{"compound": "interstitial H near the interface of SiO2 on Si0.75Ge0.25(110) strained to Si", "system": "4.3 Å into the amorphous SiO2 from interface 1, bonded to 1 Si at charge +1, bonded to 1 Si at charge -1", "method": "HISS", "remark": "one site in one model; one charge is only metastable; its rebonding leaves an atom further out short of a bond; the same calculation in HSE06 missed its lab check", "(+1/0) charge transition level above the VBM of Si0.75Ge0.25 [eV]": 1.63, "(0/-1) charge transition level above the VBM of Si0.75Ge0.25 [eV]": -0.43}